| formula | system | method | remark | BE(Hf 4f7/2) relative to E$_{vac}$ of the surface prior to adsorption (single-line experimental calibration) [eV] |
|---|---|---|---|---|
| α-cristobalite SiO2(101) with 4.9 single silanols per nm² | Hf atom (bonded to 4 Cl, and to 2 O of the surface) of intact adsorbed HfCl4, coverage 0.61 per nm² | PBEsol ΔSCF on r²SCAN+rVV10 geometries | its lab check passed, but had no case like this; its calibration, in a metal, may not carry over; less sure for a transition metal in a compound | 23.01 |
| hydroxylated ($\bar{1}$11) surface of monoclinic HfO$_{2}$ with 2.3 terminal and 2.3 bridging OH groups per nm² | surface Hf atom (bonded to 6 O, and to C of the adsorbate; 1.5 Å below the adsorbate-free surface's top heavy atom) beside intact adsorbed 1,3-dimethylimidazol-2-ylidene, at a coverage of 0.76/nm² | r²SCAN ΔSCF on r²SCAN+rVV10 geometries | its lab check passed, but had no case like this; its calibration, in a metal, may not carry over; less sure for a transition metal in a compound | 21.43 |